anatase titanium dioxide in I41/amd, oxygen self-interstitial (O_i), in the growth that favours it most by r2SCAN with HSE06 band edges (remark: further charges may be stable) => formation energy with the Fermi level at midgap 2.52 eV